compound  case  functional  remark  energy of the hydroxyl pair with respect to the undissociated molecule [eV]
H2O/2OH defect from one additional water molecule in amorphous In-Ga-Zn-O (cation composition 10:1:1)  at a site beside a void where it rests at charge 0 as two hydroxyls, with O bonded to In at 2.12 Å, In at 2.14 Å, and O bonded to In at 2.12 Å, In at 2.18 Å  HSE06  a learned potential made the glass; not checked against measurements, and a related check on crystals missed; one site in one model  -0.73
H2O/2OH defect from one additional water molecule in amorphous In-Ga-Zn-O (cation composition 1:1:2)  at a site beside a void where it rests at charge 0 as two hydroxyls, with O bonded to Zn at 1.92 Å, Zn at 2.08 Å, In at 2.35 Å, and O bonded to Ga at 1.83 Å, Zn at 1.97 Å  HSE06 (relaxed in HSE06)  a learned potential made the glass; not checked against measurements, and a related check on crystals missed; one site in one model  -0.94